## reaction ZrF4* + Al* → ZrF3* + AlF* on Al-terminated D023-ZrAl3(110)
RPBE//rev-vdW-DF2 results
remark: this method puts whole depositions too far uphill
reaction energy relative to isolated adsorbed species, without coadsorbate interactions: 0.69 eV

## surface step NH* + O* → OH* + N* over Al-terminated Ni2Al3(10-11)
RPBE//rev-vdW-DF2 results
remark: not checked against measurements
reaction energy relative to isolated adsorbed species, without coadsorbate interactions: 0.22 eV

## BH2OC(CH3)(CHC(CH3)(O))* → BH2* + acac* on Rh(100), acac: acetylacetonate
r2SCAN+rVV10//rev-vdW-DF2 results
remark: not checked against measurements; a lower, chelated state may have been missed
reaction energy relative to isolated adsorbed species, without coadsorbate interactions: -0.66 eV

## α-cristobalite SiO2(101) slab with 4.9 single Si–OH groups per square nanometer of surface, reaction Mg-O-H* + AlMe3 → Mg-O-AlMe2* + CH4 (next cycle's ligand exchange; following O-H* + MgCp2 → O-Mg(C5H5)* + CpH and then O-Mg(C5H5)* + H2O → O-Mg(OH)* + CpH; the grafted Mg is bonded to two O and one OH of the surface), 1.63 nm² supercell
RPBE//r2SCAN+rVV10 results
remark: not checked against measurements; the reference surface relaxed to a lower form; the starting fragment isn't quite the equation's; the surface rearranged as it relaxed
reaction energy from separated reactants to separated products: -1.05 eV
E(separated products) − E(separated reactants) at the best site found: -0.95 eV
reaction energy from isolated reactants to adsorbed products (before desorption): -0.94 eV
desorption energy of the gas-phase product: -0.11 eV

## the reaction CH3C* → CH3* + C* on Al-terminated NiAl(100)
rev-vdW-DF2 results
remark: not checked against measurements
reaction energy relative to isolated adsorbed species, without coadsorbate interactions: -0.61 eV

## mono-H-terminated Si(100)-(2×1) (one H bonded to each dimer atom), etch step (*Si)2(*SiH)SiCl + Cl2(g) → (*Si)(*SiH)SiCl2 + *SiCl (Cl2 breaking the Si-Si back bond), 1.18 nm² surface cell
r2SCAN+rVV10 results
remark: not checked against measurements
energy of reaction, separated reactants to product: -1.91 eV

## reaction Al(Me-amd)(CH3)2* → Al(Me-amd)(CH3)* + CH3* on Al/Cu-terminated η2-CuAl(001) (axes b < c < a), Me-amd: N,N'-dimethylacetamidinate
optB88-vdW//rev-vdW-DF2 results
remark: this method puts whole depositions too far uphill
reaction energy relative to isolated adsorbed species, without coadsorbate interactions: -0.75 eV

## glassy Zn2SiO4, reaction Zn-O + HCl → Zn-Cl + H-O of one molecule with one Zn-O bond, one representative bond of length 1.95 Å between the attacked Zn (bound to 4 O) and the departing O (bound to 1 Si and 2 Zn, at 109° and 135° to the bond)
PBE0-D3(BJ) on r2SCAN+rVV10 geometries results
remark: the same calculation in r2SCAN+rVV10 missed its lab check on reaction energies; a learned potential made the glass; other bonds change too; the search is unsure in glasses with a metal; the molecule falls apart with no barrier
energy of the product minus that of the free molecule plus the empty glass: 0.81 eV

## zb-ZnS(110), bare, etch step F2(g) → F (on 1 S) + F (on 1 Zn) (F2 breaking its F-F bond), 1.22 nm² surface cell
HSE06-D3(BJ)//r2SCAN+rVV10 results
remark: not checked against measurements
energy of reaction, separated reactants to product: -3.23 eV

## reaction step RuF5* + Al(N(CH3)2)2* → RuF4* + Al(N(CH3)2)2F* on RuAl(110) with both Al and Ru in the terminating layer
RPBE//rev-vdW-DF2 results
remark: this method puts whole depositions too far uphill
reaction energy relative to isolated adsorbed species, without coadsorbate interactions: -2.14 eV

## bare W(110) surface, reaction InMe3 → InMe2* + Me* (dissociative adsorption), 1.13 nm² surface cell
RPBE//r2SCAN+rVV10 results
remark: not checked against measurements
reaction energy at the most stable site found, from separated reactants to product: -1.60 eV

## amorphous Si28B6P4O75 (BPSG, 3 B : 2 P : 14 Si), reaction B-O + HBr → B-Br + H-O of one molecule with one B-O bond, single site chosen for a low-energy product: bond length 1.35 Å, B under attack bound to 3 O, departing O bound to 1 B and 1 Si with a bond angle of 134°
PBE0-D3(BJ) on r2SCAN+rVV10 geometries results
remark: the same calculation in r2SCAN+rVV10 missed its lab check on reaction energies; the glass is a bond-switching model; the attacked bond doesn't fully break
energy of the product minus that of the free molecule plus the empty glass: -0.36 eV

## the reaction CH3CH2OH* → CH2CH2OH* + H* on Ru(0001) precovered with 3.1 Me-amd per nm², 1.59 nm² cell, Me-amd: N,N'-dimethylacetamidinate
r2SCAN+rVV10//rev-vdW-DF2 results
remark: not checked against measurements
reaction energy relative to isolated adsorbed species, without coadsorbate interactions: 0.29 eV

## the reaction Hf(CH3O)(MeCp)2* → Hf(CH3O)(MeCp)* + (MeCp)* on Si-terminated HfSi(210) (axes b < c < a)
rev-vdW-DF2 results
remark: this method puts whole depositions too far uphill
reaction energy relative to isolated adsorbed species, without coadsorbate interactions: -0.37 eV

## reaction CH3OH* → CH3* + OH* on Ir(211) precovered with 1.6 (Cp) per nm², surface cell area 1.82 nm²
r2SCAN+rVV10//rev-vdW-DF2 results
remark: not checked against measurements
reaction energy relative to isolated adsorbed species, without coadsorbate interactions: -1.28 eV

## decomposition of SiH4* to SiH3* + H* over silicon-terminated NiSi2(111) with preadsorbed chlorine (9.5 atoms/nm²), surface cell area 1.15 nm²
r2SCAN+rVV10//rev-vdW-DF2 results
remark: not checked against measurements; the surface itself rearranges; the layer rearranges into a higher form than its reference, and a lower one may exist
reaction energy relative to isolated adsorbed species, without coadsorbate interactions: 0.45 eV

## glassy La2Si2O7, reaction La-O + CH3OH → La-OCH3 + H-O of one molecule with one La-O bond, mean value for 3 representative bonds
r2SCAN on r2SCAN+rVV10 geometries results
remark: the same calculation in r2SCAN+rVV10 missed its lab check on reaction energies; a learned potential made the glass; the search is unsure in glasses with a metal
energy of the product minus that of the free molecule plus the empty glass: 1.50 eV

## surface reaction SiI3OCH(CH3)2(ad) → CH3CH(CH3)O(ad) + SiI3(ad) on Si-terminated TiSi2(021) (C49 phase, axis order a < c < b)
RPBE//rev-vdW-DF2 results
remark: not checked against measurements; the surface itself rearranges; an adsorbate has partly split
reaction energy relative to isolated adsorbed species, without coadsorbate interactions: -0.57 eV

## the reaction SiCl3I* → SiCl2I* + Cl* on Co/Si-terminated CoSi2(110)
r2SCAN+rVV10//rev-vdW-DF2 results
remark: not checked against measurements
reaction energy relative to isolated adsorbed species, without coadsorbate interactions: -1.38 eV

## mono-H-terminated Ge(100)-(2×1) (one H bonded to each dimer atom), etch step (*Ge)2GeF2 + F(g) → (*Ge)GeF3 + *Ge• (F• breaking the Ge-Ge back bond; once the site has reacted with 1 HF), 1.28 nm² surface cell
RPBE//r2SCAN+rVV10 results
remark: not checked against measurements; its electronic state is in doubt
energy of reaction, separated reactants to product: -3.03 eV

## a-SiO_x with x = 1.75 (simulation cell: Si40O70), reaction Si-Si + HCl → Si-Cl + H-Si of one molecule with one Si-Si bond, attack at Si bearing 3 O and 1 Si, leaving Si bearing 3 O and 1 Si at 105°, 112° and 116° to the reacting bond, one 2.35 Å bond chosen for low transition-state energy
r2SCAN on r2SCAN+rVV10 geometries results
remark: the same calculation in r2SCAN+rVV10 missed its lab check on reaction energies; the glass is a bond-switching model
energy of the product minus that of the free molecule plus the empty glass: -0.17 eV

## glassy GeSe, reaction Ge-Ge + H2 → Ge-H + H-Ge of one molecule with one Ge-Ge bond, mean value for 3 representative bonds
rev-vdW-DF2 on r2SCAN+rVV10 geometries results
remark: the same calculation in r2SCAN+rVV10 missed its lab check on reaction energies; a learned potential made the glass; many such bonds gave no path; at some sites it includes a lasting rearrangement of the glass
energy of the product minus that of the free molecule plus the empty glass: 0.65 eV

## glassy ZnSnO3, reaction Zn-O + NH3 → Zn-NH2 + H-O of one molecule with one Zn-O bond, single 2.01 Å bond chosen for low E_TS, 4 O around the attacked Zn, 2 Sn and 1 Zn around the leaving O, whose other bonds make 98° and 132° with this one
PBE0-D3(BJ) on r2SCAN+rVV10 geometries results
remark: the same calculation in r2SCAN+rVV10 missed its lab check on reaction energies; a learned potential made the glass; other bonds change too; the search is unsure in glasses with a metal; the energy may include a settling of the glass
energy of the product minus that of the free molecule plus the empty glass: 0.48 eV

## the reaction NH* → H* + N* on Al/Co-terminated CoAl(110) precovered with 14.3 Al per nm², 0.91 nm² cell
rev-vdW-DF2 results
remark: not checked against measurements; the surface itself rearranges
reaction energy relative to isolated adsorbed species, without coadsorbate interactions: -0.08 eV

## otherwise H-covered 3C-SiC(001)-2×1, reaction C2H4(g) → C2H4* (addition to dangling bonds; one C atom bonds to each site) at the two atoms of one dimer (bare Si and bare Si), 1.52 nm² cell
rev-vdW-DF2//r2SCAN+rVV10 results
remark: not checked against measurements
product energy referenced to the separated reactants: -2.56 eV

## clean (110) surface of InP, etch step COF2(g) → COF (on 1 P) + F (on 1 In) (COF2 breaking its C-F bond), 1.47 nm² surface cell
rev-vdW-DF2//r2SCAN+rVV10 results
remark: not checked against measurements
energy of reaction, separated reactants to product: -1.02 eV

## bond-breaking step that turns adsorbed Hf(NH2)Br3 into adsorbed Hf(NH2)Br2 plus bromine adatom on Hf/N-terminated HfN(100)
optB88-vdW//rev-vdW-DF2 results
remark: this method puts whole depositions too far uphill
reaction energy relative to isolated adsorbed species, without coadsorbate interactions: 0.68 eV

## SiH4* dissociation into SiH3* + H* on the Mo(110) surface at an acac coverage of 2.3 nm⁻², 1.75 nm² cell, acac: acetylacetonate
r2SCAN+rVV10//rev-vdW-DF2 results
remark: not checked against measurements; an adsorbed state may be short-lived; it may split as it lands; the layer has a lower arrangement that the search missed
reaction energy relative to isolated adsorbed species, without coadsorbate interactions: -0.44 eV

## CH3CH(CH3)NCCH3* → CH3C(CH3)NCCH3* + H* step on the (101) face of Al/Cu-terminated θ-CuAl2
rev-vdW-DF2 results
remark: not checked against measurements
reaction energy relative to isolated adsorbed species, without coadsorbate interactions: 0.77 eV

## NHNH* → 2 NH* on Pt(111)
rev-vdW-DF2 results
remark: not checked against measurements
reaction energy relative to isolated adsorbed species, without coadsorbate interactions: -1.24 eV

## the reaction Mo((CH3)3CN)(N(CH3)2)2* → Mo((CH3)3CN)(N(CH3)2)* + N(CH3)2* on Si-terminated Mo5Si3(110)
RPBE//rev-vdW-DF2 results
remark: this method puts whole depositions too far uphill; a ligand is bound by another atom than usual
reaction energy relative to isolated adsorbed species, without coadsorbate interactions: -1.03 eV

## bond-breaking step that turns adsorbed SiClF3 into adsorbed SiF3 plus chlorine adatom on Si/Ti-terminated Ti5Si3(0001)
rev-vdW-DF2 results
remark: not checked against measurements; the program warned about an electronic state
reaction energy relative to isolated adsorbed species, without coadsorbate interactions: -1.83 eV